Computed values

Task: estimate the r2SCAN+rVV10 result for the reaction C8H10N* + H2O → PhNMe2 + OH* at a full inhibitor layer of N,N-dimethylaniline (bound by PhNMe2 → C8H10N* + ½ H2; 1.9 per nm²) on bare Ru(0001) (1.57 nm² cell).
Answer: dTS(H–C) of the bond formed in the reaction 1.42 Å, O–H separation at the saddle point for the bond that breaks 1.26 Å, N–Ru separation at the saddle point for the bond that breaks 2.24 Å, smallest of the 7 scissile carbon–ruthenium bond distances at the transition state 2.14 Å, longest of the 7 scissile C–Ru bond lengths in the TS geometry 2.54 Å and lower limit of the transition-state imaginary frequency 1342 1/cm

Task: estimate the r2SCAN+rVV10 result for the reaction O-H* + Ru(PhEt)(Et-chd) → O-Ru(Et-chd)(PhEt·H)* (Ru(PhEt)(Et-chd) = (1-ethyl-1,4-cyclohexadiene)(ethylbenzene)ruthenium) on amorphous MoO₃, OH coverage 4.1 nm⁻² (native MoOx model) (surface cell area 1.46 nm²) (remark: one patch of a glass that a learned potential made).
Answer: dTS(H–C) of the bond formed in the reaction 1.26 Å, dTS(Ru–O) of the bond formed in the reaction 2.05 Å, O–H separation at the saddle point for the bond that breaks 1.40 Å and lower limit of the transition-state imaginary frequency 764 1/cm

Task: estimate the r2SCAN+rVV10 result for the reaction Si-H* + Hf(MeCp)2Me(OMe) → Si-Hf(MeCp)2(OMe)* + CH4 (Hf(MeCp)2Me(OMe) = methoxo(methyl)bis(methylcyclopentadienyl)hafnium) on Si(100)-(2×1):NH₂,H (one pair per dimer, NH₂ confined to one side of the dimer row) (surface cell area 1.18 nm²).
Answer: dTS(H–C) of the bond formed in the reaction 1.34 Å, dTS(Hf–Si) of the bond formed in the reaction 4.14 Å, Si–H separation at the saddle point for the bond that breaks 2.00 Å, Hf–C separation at the saddle point for the bond that breaks 2.41 Å and lower limit of the transition-state imaginary frequency 1002 1/cm

Q: What does r2SCAN+rVV10 give for the reaction C5H4N* + H2O → pyridine + OH* at a full inhibitor layer of pyridine (bound by pyridine → C5H4N* + H*; 3.8 per nm²) on bare C54-TiSi2(001) (1.57 nm² cell) (remark: the slab has a lower form)?
A: The dTS(H–C) of the bond formed in the reaction is 1.35 Å, the O–H separation at the saddle point for the bond that breaks is 1.22 Å, the C–Si separation at the saddle point for the bond that breaks is 2.15 Å, the N–Ti separation at the saddle point for the bond that breaks is 2.12 Å, the lower limit of the transition-state imaginary frequency is 1313 1/cm and the ΔE_ZPE of the transition state with respect to the isolated reactants is -0.07 eV.